We ran RPBE//rev-vdW-DF2 on NH-precovered Rh(211) (7.5 NH per nm²) with adsorbed Rh(CH2CHCH2)(CO)2 (A = 1.07 nm²) (remark: the same calculation in rev-vdW-DF2 missed its lab check on clean surfaces; the layer rearranges into a higher form than its reference, and a lower one may exist) and found that its adsorption energy (negative values indicate binding) is -0.01 eV and its change in adsorption energy relative to the clean surface (positive = weaker binding) is 2.29 eV.